Calculated properties

With r2SCAN meta-GGA, we obtain for the (111) facet of B2 MgAg (terminated by Mg over Ag) an E_vac − EF of 3.48 eV.
Calculations on the (001) facet of Zr2Au (I4/mmm) (terminated by Au over Zr) with r2SCAN meta-GGA yield an E_vac − EF of 4.55 eV.
Calculations on the (10-11) facet of Gd5Fe2B6 (R-3m) (terminated by a half-occupied layer of B over Gd, Gd, 2 B and Fe) with r2SCAN meta-GGA yield an E_vac − EF of 2.71 eV.
Calculations on the (001) facet of Ba14Cu2In4N7 (P2/m) (terminated by a half-occupied layer of In over In) with r²SCAN+rVV10 yield an E_vac − EF of 2.88 eV.
With r2SCAN meta-GGA, we obtain for the (101) facet of TaVW (Imma) (terminated by a half-occupied layer of Ta over V) an E_vac − EF of 3.82 eV.
With r2SCAN meta-GGA, we obtain for the (101) facet of YZn12 (I4/mmm) (terminated by Zn over YZn4) an E_vac − EF of 4.04 eV.
With r2SCAN meta-GGA, we obtain for the (111) facet of L21 Co2HfAl (terminated by a half-occupied layer of Co over Hf) an E_vac − EF of 3.57 eV.
With r2SCAN meta-GGA, we obtain for the (011) facet of CuInTiS4 (Imma) (terminated by a half-occupied layer of In over Cu) an E_vac − EF of 5.52 eV.
Calculations on the (311) facet of LuRh2 Laves phase (terminated by Lu over 3 Rh) with r2SCAN meta-GGA yield an E_vac − EF of 3.88 eV.
Calculations on the (110) facet of FeCoGa (I4mm) (terminated by FeCoGa over FeCoGa) with r2SCAN meta-GGA yield an E_vac − EF of 4.74 eV.
Calculations on the (001) facet of Ca2AuGa7 (P4mm) (terminated by Ca over Ga) with r2SCAN meta-GGA yield an E_vac − EF of 2.74 eV.
With r2SCAN meta-GGA, we obtain for the (311) surface of half-Heusler ScAuSn (F-43m) (ending in half a plane of Au over Sc) an E_vac − EF of 3.43 eV.
With r2SCAN meta-GGA, we obtain for the (20-3) facet of PtSi3P2 (P1) (terminated by SiP over PtSi2P) an E_vac − EF of 4.95 eV.
With r2SCAN meta-GGA, we obtain for the (110) surface of Sc3Hf2Si4 (P41212) (ending in Sc5Si4 over 2 Si) an E_vac − EF of 4.17 eV.
Calculations on the (001) facet of Sc8RhPd2 (C2/m) (terminated by a half-occupied layer of ScPd over Sc) with r2SCAN meta-GGA yield an E_vac − EF of 3.16 eV.
With r2SCAN meta-GGA, we obtain for the (10-12) facet of Ti3CrC2As2 (P3m1) (terminated by Ti over TiAs) an E_vac − EF of 3.68 eV.